Computed values

HSE06 on r²SCAN geometries gives a Zn atom (neighbours O at 1.89, 1.90 and 1.92 Å; nearest metal Zn at 2.89 Å; 2.37 Å from the defect) at interstitial H (charge 0; as H on metal; nearest metals Zn at 1.8 Å, Zn at 2.4 Å, Ga at 2.4 Å, In at 2.5 Å and In at 2.9 Å) in amorphous InGaZnO4 (remark: a learned potential made the glass; the isotropic part lacks core polarization; this form is never the stable one in HSE06) an isotropic ⁶⁷Zn hyperfine coupling of -15.4 MHz, a principal ⁶⁷Zn hyperfine value (smallest in size) of -14.5 MHz, a principal ⁶⁷Zn hyperfine value (middle in size) of -15.0 MHz and a principal ⁶⁷Zn hyperfine value (largest in size) of -16.8 MHz. HSE06 on r²SCAN geometries gives a Zn atom (neighbours O at 1.93, 1.93 and 1.99 Å; nearest metal Zn at 2.53 Å; 2.21 Å from the defect) at an O vacancy (charge +1; the missing O was bonded to 5 Zn; nearest metals Zn at 2.2 Å, Zn at 2.2 Å, Zn at 2.3 Å, Zn at 2.4 Å and Zn at 2.7 Å) in a-GaZnO (Ga:Zn = 1:5) (remark: not checked against measurements; a learned potential made the glass; it may ionize in a larger cell; the isotropic part lacks core polarization; this form is never the stable one in HSE06) an isotropic ⁶⁷Zn hyperfine coupling of 144 MHz, a principal ⁶⁷Zn hyperfine value (smallest in size) of 133 MHz, a principal ⁶⁷Zn hyperfine value (middle in size) of 137 MHz and a principal ⁶⁷Zn hyperfine value (largest in size) of 162 MHz.